r2SCAN run on ScSi(010)/Si(001) interface with interstitial Cl, 1.69×10¹⁴ per cm² (remark: another sort of site lies lower; a lone dopant may differ; an idealized interface; this method failed its lab check) finished: site energy inside ScSi with respect to that inside Si = -1.68 eV